DFT results

We ran DFT (LDA) on In4 Pd3 (C2/m, #12) and found that its density of states within about 0.2 eV of the Fermi level is 0.403 states/eV per atom. We ran rev-vdW-DF2 on Pt1 Se3 Te1 V1 (Cm, #8) (biaxial ε∥ = +3%, (100) plane) (remark: doubtful: the average over energy may be far from the value at the Fermi level itself, and can even change the other way) and found that its density of states within about 0.2 eV of the Fermi level is 0.424 states/eV per atom and its spin polarisation near the Fermi level is 42.09 %. We ran DFT-HSE06 on Ag8 Cu1 (P-3m1, #164) and found that its density of states within about 0.2 eV of the Fermi level is 0.228 states/eV per atom. We ran DFT (LDA) on Hf4Si2CN (P-3m1) and found that its density of states within about 0.2 eV of the Fermi level is 0.348 states/eV per atom. When Al5 Cu1 Fe4 (P4/mmm, #123) is calculated with rMS-RPBEl, the density of states within about 0.2 eV of the Fermi level is 0.786 states/eV per atom, the spin polarisation near the Fermi level is -54.60 % and the largest spin moment on one atom is 0.730 μB. We ran vdW-DF-C09 on Au1 Ru4 Ta1 (F-43m, #216) (lattice fixed to that of TaFe₄Au) and found that its density of states within about 0.2 eV of the Fermi level is 1.008 states/eV per atom. When Ca1 H4 Ti1 (R-3m, #166) (lattice fixed to that of SrTiH₄) is calculated with DFT-HSE06, the density of states within about 0.2 eV of the Fermi level is 0.185 states/eV per atom, the shear modulus (Hill average) is 47.27 GPa, the Young's modulus (Hill average) is 108.2 GPa, the elastic constant C11 is 108.1 GPa, the elastic constant C12 is 23.80 GPa and the elastic constant C13 is 16.98 GPa. When C4 Cr2 Hf1 Ta1 (P2/m, #10) is calculated with DFT-r2SCAN (remark: not the ground state), the density of states within about 0.2 eV of the Fermi level is 0.336 states/eV per atom, the spin polarisation near the Fermi level is 56.94 %, the shear modulus (Hill average) is 188.8 GPa, the Young's modulus (Hill average) is 453.7 GPa, the largest spin moment on one atom is 2.283 μB and the Poisson's ratio (Hill average) is 0.202. We ran DFT-r2SCAN on Ni2 Sb1 Ti1 (Fm-3m, #225) (lattice fixed to that of ZrNi₂Sb) and found that its density of states within about 0.2 eV of the Fermi level is 0.485 states/eV per atom, its mean Fermi velocity is 4.400 10⁵ m/s and its largest spin moment on one atom is 0.000 μB. We ran DFT-r2SCAN on Ru6 W1 (Immm, #71) and found that its density of states within about 0.2 eV of the Fermi level is 0.951 states/eV per atom. We ran DFT-r2SCAN on Pd5 Pt4 (I4/mmm, #139) (at p = 4 GPa) and found that its density of states within about 0.2 eV of the Fermi level is 1.313 states/eV per atom. When Pd1 Sc1 Sn1 (P-62m, #189) (+2% uniaxial deformation along [0001], cell otherwise fixed) is calculated with DFT-r2SCAN, the density of states within about 0.2 eV of the Fermi level is 0.330 states/eV per atom, the energy relative to the unstrained cell is 2.943 meV/atom and the uniaxial stress, positive in tension is 2.371 GPa. When Cd2 Mg1 Sn2 Te5 (R-3m, #166) is calculated with mBEEF, the density of states within about 0.2 eV of the Fermi level is 0.119 states/eV per atom. We ran DFT-PBEsol on In2Au2Sn3 (I4/mmm) (+1.5% uniaxial strain along [010]) and found that its density of states within about 0.2 eV of the Fermi level is 0.420 states/eV per atom. We ran DFT-PBEsol on Hg1 Pb1 S2 (P3m1, #156) (lattice fixed to that of SnHgS₂) and found that its density of states within about 0.2 eV of the Fermi level is 0.135 states/eV per atom, its elastic constant C11 is 68.53 GPa, its elastic constant C12 is 31.09 GPa, its elastic constant C13 is 2.96 GPa, its elastic constant C33 is -4.66 GPa and its elastic constant C44 is -2.49 GPa. When Pt6 Ti1 Zn1 (P4/mmm, #123) is calculated with DFT-r2SCAN, the density of states within about 0.2 eV of the Fermi level is 0.636 states/eV per atom. We ran rev-vdW-DF2 on Hf1 Se6 Ta1 Zr1 (P3m1, #156) (biaxial ε∥ = +1%, (0001) plane) and found that its density of states within about 0.2 eV of the Fermi level is 0.334 states/eV per atom, its energy relative to the unstrained cell is 1.848 meV/atom and its mean in-plane stress, positive in tension is 1.293 GPa. We ran r2SCAN+rVV10 on Ti8Cr (I4/mmm) and found that its density of states within about 0.2 eV of the Fermi level is 1.726 states/eV per atom. We ran sX-LDA on Zn2InSb2 (P-3m1) and found that its density of states within about 0.2 eV of the Fermi level is 0.326 states/eV per atom. We ran DFT (LDA) on Cu1 Sb2 Sn1 (I-42d, #122) (biaxial ε∥ = -1.5%, (001) plane) and found that its density of states within about 0.2 eV of the Fermi level is 0.516 states/eV per atom. We ran AM05 on SrPd2Si2 (P4/nmm) (+3.38% shear strain between [001] and [110]) and found that its density of states within about 0.2 eV of the Fermi level is 0.455 states/eV per atom. When Hg2BeTe3 (I4/mmm) is calculated with DFT-HSE06, the density of states within about 0.2 eV of the Fermi level is 0.401 states/eV per atom. We ran BEEF-vdW on B2 Ti1 V1 (Pmc2₁, #26) (at p = 15 GPa) and found that its density of states within about 0.2 eV of the Fermi level is 0.421 states/eV per atom. When Fe3 Mn1 Pd1 (I4mm, #107) is calculated with DFT-PBEsol (remark: doubtful), the density of states within about 0.2 eV of the Fermi level is 1.140 states/eV per atom.